Computed values

With r²SCAN, we obtain for Sm2O2(CO3) (samarium oxycarbonate) in C2/c, no. 15 a total (electronic + ionic) dielectric constant of 11.
With HSE06, we obtain for SnZrSr2Si2O10 in P21/c, no. 14 a total (electronic + ionic) dielectric constant of 15.